Calculated properties

Formula, Symmetry, System, Method, Remark, Result
splitting of the silicon model compound Si(SiH₃)₃-SiH₃ at the Si-Si bond by the OH⁻ anion in water, -, "3 additional explicit water molecules, 1 M etchant, direct pathway without adduct formation", LC-ωPBE-D3(BJ)/SMD//B3LYP-D4, this method missed its lab check, "effective activation Gibbs energy at 25 °C (maximum rise above the lowest preceding minimum, reactants included) 77.0 kJ/mol; log10 of the Eyring rate constant per bond (s⁻¹) at 25 °C and 1 M etchant -0.7"
N_O in amorphous In-Ga-Zn-O (In:Ga:Zn = 10:1:1), -, "oxygen site, original nearest neighbors: Ga 1.83 Å, Zn 1.94 Å, In 2.13 Å", HISS, "a learned potential made the glass; not checked against measurements, and a related check on crystals missed; one site in one model; may include the glass's own relaxation", (−/+) thermodynamic transition level below the conduction band edge 0.64 eV; (−/+) thermodynamic transition level above the valence band edge 2.39 eV
adlayer of atomic C on Si-terminated IrSi(011) (axes b < a < c), -, cell cross-section 1.57 nm^2, RPBE//rev-vdW-DF2, not checked against measurements; the surface itself rearranges, "mean formation energy per adsorbate at 5.1 per nm², against CH₄(g) and H₂(g) 3.13 eV"
gaseous GeBrI2⁺, -, "singlet, cation of: bromodiiodogermyl radical", ωB97X-D3(BJ), -, "ω_harm (mode 1 of 6, numbered by increasing wavenumber) 71 cm-1; ω_harm (mode 2 of 6, numbered by increasing wavenumber) 84 cm-1; ω_harm (mode 3 of 6, numbered by increasing wavenumber) 108 cm-1; ω_harm (mode 4 of 6, numbered by increasing wavenumber) 212 cm-1; ω_harm (mode 5 of 6, numbered by increasing wavenumber) 361 cm-1; ω_harm (mode 6 of 6, numbered by increasing wavenumber) 394 cm-1"
SiO₂/Si(001) interface with a nearby oxygen vacancy, -, "site with 2 bonded Si neighbours, 0.2 Å into Si from interface 2", HISS, one site in one model; the same calculation in HSE06 missed its lab check, effective U for charge state +1 -0.84 eV
GaN:Be (P6₃mc) with [Be] = 9.2×10²⁰ cm⁻³ (2.08% of Ga sites), -, "neutral dopants in a periodic supercell, undoped r2SCAN lattice parameters, without SOC", LAK on r2SCAN geometries, the same calculation in HSE06 missed its lab check, doping-induced increase in optical bandgap 0.224 eV; hole optical mass 1.50 m_0; bare free-carrier plasmon energy 0.918 eV
gaseous WO2I⁻, -, "singlet, anion of: iododioxotungsten", ωB97X-D3(BJ), -, "ω_harm (mode 1 of 6, numbered by increasing wavenumber) 102 cm-1; ω_harm (mode 2 of 6, numbered by increasing wavenumber) 114 cm-1; ω_harm (mode 3 of 6, numbered by increasing wavenumber) 176 cm-1; ω_harm (mode 4 of 6, numbered by increasing wavenumber) 307 cm-1; ω_harm (mode 5 of 6, numbered by increasing wavenumber) 945 cm-1; ω_harm (mode 6 of 6, numbered by increasing wavenumber) 1010 cm-1"
one Fe atom on a free-standing GaS monolayer missing one S atom from its upper face, -, "adatom arriving from the upper side, at its relaxed position", r2SCAN+rVV10, -, Bader charge of Fe 0.12 e; Fe magnetic moment (Hirshfeld) 2.52 μB; net spin moment 2 μB; r_min(Fe–Ga) 2.39 Å
dissociative electron capture by gaseous BeCl₂ to give BeCl + Cl⁻, -, -, CCSD(T)//ωB97X-D3(BJ), not checked against measurements, thermodynamic threshold (T = 0 K) 2.05 eV
amorphous In-Ga-Zn-O (In:Ga:Zn = 1:3:6), -, "O atom (bonded to 1 In and 3 Zn; 3.21 Å from the defect) at an O vacancy (charge 0; the missing O was bonded to 4 Zn; nearest metals Zn at 1.6 Å, Zn at 1.7 Å, Zn at 1.8 Å, Zn at 1.9 Å and Zn at 2.7 Å)", LAK on r2SCAN geometries, such values missed their lab check; a learned potential made the glass, ¹⁷O NMR quadrupolar coupling parameter C_Q 2.47 MHz
pristine monoclinic ZrO₂(1̄11), -, "surface Zr atom (bonded to 6 O and H; 1.3 Å below the adsorbate-free surface's top heavy atom) beside intact adsorbed HfCp(NMe2)3, 0.75 nm⁻² coverage", r2SCAN ΔSCF on r2SCAN+rVV10 geometries, "its lab check passed, but had no case like this; less sure for a transition metal in a compound", initial-state part of BE(Zr 3d5/2) − BE(substrate Zr 3d5/2) 0.27 eV
a-InGaZnO₄, -, "Zn atom (bonded to 4 O; 3.83 Å from the defect) (the higher in coupling of 2 such) at an O vacancy holding two H (charge +2; as one H on metal and a hydroxyl; the missing O was bonded to 3 In and 1 Ga; nearest metals In at 2.1 Å, In at 2.2 Å, Ga at 2.3 Å, In at 2.4 Å and Ga at 3.4 Å)", LAK on r2SCAN geometries, such values missed their lab check; a learned potential made the glass, C_Q(⁶⁷Zn) 44.0 MHz
F on O's site in amorphous In-Ga oxide (In:Ga = 1:1), -, "at an O site originally bonded to Ga at 1.85 Å, Ga at 1.88 Å, Ga at 2.04 Å", DD-PBE0, a learned potential made the glass; not checked against measurements; one site in one model; includes a lasting rearrangement of the glass, reaction energy ΔE for V_O (charge 0) + ½F₂ → filled site (charge +1) with E_F at the conduction band minimum (negative if favourable) -4.40 eV; reaction energy ΔE for V_O (charge +2) + ½F₂ → filled site (charge +1) with E_F at the conduction band minimum (negative if favourable) -4.97 eV
(2×1) Si₀.₅Ge₀.₅(100) with one fluorine atom chemisorbed on each atom of the surface dimers, -, "etch step (*Ge)(*Si)SiF2 + HF(g) → (*Ge)SiF3 + *SiH (HF breaking the Si-Si back bond; once the site has reacted with 1 F2), at the Si that starts bonded to F at 1.59, F at 1.59, Si at 2.34 and Ge at 2.38 Å, whose 2.34 Å bond breaks, 1.22 nm² cell", HSE06-D3(BJ)//r2SCAN+rVV10 with a CCSD(T) cluster correction, not checked against measurements; one random arrangement of the alloy, ΔE_ads prior to reaction (< 0 when bound) -0.37 eV; reaction energy ΔE_r (product relative to isolated reactants) -1.25 eV
TaI₂ adsorbed on the Si-terminated TaSi₂(101̄2) surface, -, -, optB88-vdW//rev-vdW-DF2, the same calculation in rev-vdW-DF2 missed its lab check; the surface itself rearranges, "reaction energy of formation from solid tantalum, gaseous HI and gaseous H₂ -3.31 eV"
Al₃Nb, No. 139, "0.2 at% Al above stoichiometry, D0_22 (tI8) polymorph", RPBE + transition-state theory with r2SCAN vibrations, the same calculation in r2SCAN missed its lab check on diffusion in compounds; leaves out a mechanism that could be faster; a lower path may exist, "Arrhenius activation energy of the basal-plane mass-transport diffusion coefficient of Nb (not the tracer coefficient) at 300 °C 4.18 eV; log10 D of Nb (D in cm²/s, net transport, not tracer) at 100 °C, perpendicular to the c axis -58.2; log10 D of Nb (D in cm²/s, net transport, not tracer) at 300 °C, perpendicular to the c axis -38.6; log10 D of Nb (D in cm²/s, net transport, not tracer) at 400 °C, perpendicular to the c axis -33.1"
GeCl4 adsorbed on α-cristobalite SiO2(101) with 2.4 OSiMe3 and 2.4 OH per nm², -, "coverage 0.61 per nm², intact", r2SCAN+rVV10, "not checked against measurements; distant slab atoms move, so it may depend on the cell's size; one of several forms of this termination", adsorption energy (negative if bound) -0.39 eV
monoclinic Ga₂O₃, -, "V(Ga), charge +2, spin 3/2, on the Ga site with 4 O at a mean 1.84 Å, about C1 symmetry, nucleus: Ga with 6 O at 1.92 to 2.09 Å, 2.0 Å from the atom with the most spin", r2SCAN on HSE06 geometries, "a lower, rearranged state exists; the state is in doubt; the ground state is unsure; the isotropic part lacks core polarization; in a test radical the isotropic part was over 25% off the all-electron value", isotropic hyperfine parameter a(⁶⁹Ga) -27.1 MHz; axial hyperfine coupling constant b of ⁶⁹Ga (with A∥ = a + 2b) -0.36 MHz
gaseous RuO2Cl2, -, name: dichlorodioxoruthenium, ωB97M-V without VV10//ωB97X-D3(BJ), -, magnitude of the dipole moment 0.82 D
Ru(CH3NC(CH3)NCH2)(Me-amd) adsorbed on Ru/Si-terminated CsCl-type RuSi(110), -, "Me-amd: N,N'-dimethylacetamidinate", r2SCAN+rVV10//rev-vdW-DF2, the same calculation in rev-vdW-DF2 missed its lab check, "formation energy relative to Ru(s), CH₄(g), NH₃(g) and H₂(g) 9.06 eV"
complex between the products MoOF₃ and SiF(OSiH₃)₃ of the gas-phase reaction of MoOF₄ with Si(OSiH₃)₃, -, "doublet; second reactant: a molecular model of an E′ centre, which is a threefold Si with an unpaired electron; surface modeled: silica", ωB97X-D3(BJ), -, entropy relative to the separated reactants at 298 K and 1 bar -204.1 J/(mol K); r_Mo–O (extra reactant–reactant bond) 2.18 Å; Mayer bond order of the extra molybdenum–oxygen bond connecting the two reactant fragments 0.28; Σq_Hirshfeld (atoms of reactant 1) -0.30 e; sum of atomic spin populations over the first reactant 0.98
Cu, No. 225, "Si_Cu + B_i defect complex, cell with 108 lattice sites, defect–defect distance 4.05 Å, 1 bridging host atom, B 6-fold coordinated to Cu", RPBE on rescaled r2SCAN geometries, not checked against measurements; the lone B has another site of nearly the same energy; may not be converged with the k-mesh, E_b (positive if bound) 0.035 eV
zinc-blende InAs, -, "Nᵢ, using elemental reference phases for the atomic chemical potentials", r2SCAN+rVV10 with HSE06 band edges, a lower state may be missing; not checked against measurements, formation energy (E_F = E_g/2) 2.88 eV; equilibrium charge state for a mid-gap Fermi level 1 e
product complex of the gas-phase abstraction Co(tmeda)Cl2 + SiH3 → Co(tmeda)Cl + SiH3Cl, -, triplet; tmeda: tetramethylethylenediamine, ωB97X-D3(BJ), spin-contaminated, Co–Cl distance (bond broken in the reaction) 4.03 Å; cobalt-chlorine bond order from Mayer analysis for the bond that the reaction breaks 0.03; r(Si–Cl) for the bond made in the reaction 2.10 Å; Mayer bond order of the new Si–Cl bond made by the reaction 1.03